Q: What does r²SCAN+rVV10 give for Sn$_{6}$P$_{2}$TeSe$_{3}$ in C2/m?
A: The 5s-projected electron count per Sn site in the occupied bands is 1.8, the centroid of the occupied Sn 5s PDOS (E$_{F}$ = 0) is -6.18 eV, the 5p-projected electron count per Sn site in the occupied bands is 1.9, the 3p-projected electron count per P site in the occupied bands is 3.7, the centroid of the occupied P 3p PDOS (E$_{F}$ = 0) is -3.23 eV and the 5s-projected electron count per Te site in the occupied bands is 1.7.

Task: estimate the r²SCAN+rVV10 result for monoclinic MnC₆O₂N₆H₈ in C2/m, monoclinic.
Answer: 3d-projected electron count per Mn site in the occupied bands 5.2, normalized first moment of the occupied Mn 3d projected density of states about the VBM -1.55 eV, 2p-projected electron count per C site in the occupied bands 2.2, normalized first moment of the occupied C 2p projected density of states about the VBM -5.63 eV, 2p-projected electron count per O site in the occupied bands 4.5 and normalized first moment of the occupied O 2p projected density of states about the VBM -5.13 eV

Q: What does r2SCAN give for Y$_{4}$ZnS$_{2}$ in Cmcm?
A: The 4d-projected electron count per Y site in the occupied bands is 2.2, the centroid of the occupied Y 4d PDOS (E$_{F}$ = 0) is -2.26 eV, the 3d-projected electron count per Zn site in the occupied bands is 9.9, the centroid of the occupied Zn 3d PDOS (E$_{F}$ = 0) is -7.07 eV, the 3p-projected electron count per S site in the occupied bands is 4.6 and the centroid of the occupied S 3p PDOS (E$_{F}$ = 0) is -5.21 eV.

Task: estimate the r2SCAN result for SrHf$_{3}$As$_{4}$ in P6$_{3}$/mmc.
Answer: 5d-projected electron count per Hf site in the occupied bands 3.0, 4s-projected electron count per As site in the occupied bands 1.6, centroid of the occupied As 4s PDOS (E$_{F}$ = 0) -11.68 eV, 4p-projected electron count per As site in the occupied bands 4.0 and centroid of the occupied As 4p PDOS (E$_{F}$ = 0) -3.67 eV

Task: estimate the r2SCAN result for LaGaO3 in P4/mbm.
Answer: 4p-projected electron count per Ga site in the occupied bands 0.7, normalized first moment of the occupied Ga 4p projected density of states about the VBM -3.64 eV, 2p-projected electron count per O site in the occupied bands 4.9 and normalized first moment of the occupied O 2p projected density of states about the VBM -1.90 eV

Q: What does r2SCAN give for TlMnZrS$_{3}$ in Cmcm?
A: The 6s-projected electron count per Tl site in the occupied bands is 1.9, the centroid of the occupied Tl 6s PDOS (E$_{F}$ = 0) is -5.86 eV, the 6p-projected electron count per Tl site in the occupied bands is 0.9, the 3d-projected electron count per Mn site in the occupied bands is 5.5, the centroid of the occupied Mn 3d PDOS (E$_{F}$ = 0) is -3.39 eV and the 4d-projected electron count per Zr site in the occupied bands is 2.8.

Q: What does r2SCAN give for PbPdF4 in I4/mcm?
A: The 6s-projected electron count per Pb site in the occupied bands is 1.9, the normalized first moment of the occupied Pb 6s projected density of states about the VBM is -5.64 eV, the 6p-projected electron count per Pb site in the occupied bands is 0.6, the normalized first moment of the occupied Pb 6p projected density of states about the VBM is -4.98 eV, the 4d-projected electron count per Pd site in the occupied bands is 8.4 and the normalized first moment of the occupied Pd 4d projected density of states about the VBM is -1.28 eV.

Task: estimate the r²SCAN+U result for Sm2CoMnO6 in P21/c.
Answer: 2p-projected electron count per O site in the occupied bands 5.0 and normalized first moment of the occupied O 2p projected density of states about the VBM -2.94 eV

Task: estimate the r2SCAN result for BaRh2Ga3 in Cmcm.
Answer: 5p-projected electron count per Ba site in the occupied bands 5.9, centroid of the occupied Ba 5p PDOS (E$_{F}$ = 0) -13.69 eV, 4d-projected electron count per Rh site in the occupied bands 8.4, centroid of the occupied Rh 4d PDOS (E$_{F}$ = 0) -2.55 eV, 4s-projected electron count per Ga site in the occupied bands 1.2 and centroid of the occupied Ga 4s PDOS (E$_{F}$ = 0) -6.79 eV

Q: What does r2SCAN give for Sr2AlGe in P21/m?
A: The 3p-projected electron count per Al site in the occupied bands is 2.8, the centroid of the occupied Al 3p PDOS (E$_{F}$ = 0) is -1.41 eV, the 4s-projected electron count per Ge site in the occupied bands is 1.5, the centroid of the occupied Ge 4s PDOS (E$_{F}$ = 0) is -8.09 eV, the 4p-projected electron count per Ge site in the occupied bands is 3.7 and the centroid of the occupied Ge 4p PDOS (E$_{F}$ = 0) is -1.83 eV.

Q: What does r2SCAN give for Zn$_{2}$Ga$_{5}$Al$_{4}$ in P$\bar{1}$?
A: The 3d-projected electron count per Zn site in the occupied bands is 9.9, the centroid of the occupied Zn 3d PDOS (E$_{F}$ = 0) is -7.92 eV, the 4s-projected electron count per Ga site in the occupied bands is 1.2, the centroid of the occupied Ga 4s PDOS (E$_{F}$ = 0) is -5.59 eV, the 4p-projected electron count per Ga site in the occupied bands is 2.0 and the centroid of the occupied Ga 4p PDOS (E$_{F}$ = 0) is -4.57 eV.

Task: estimate the r2SCAN result for Sc$_{2}$PdSi$_{3}$ in Fmmm.
Answer: 3d-projected electron count per Sc site in the occupied bands 1.9, centroid of the occupied Sc 3d PDOS (E$_{F}$ = 0) -2.22 eV, 4d-projected electron count per Pd site in the occupied bands 9.3, centroid of the occupied Pd 4d PDOS (E$_{F}$ = 0) -4.32 eV, 3p-projected electron count per Si site in the occupied bands 3.1 and centroid of the occupied Si 3p PDOS (E$_{F}$ = 0) -3.89 eV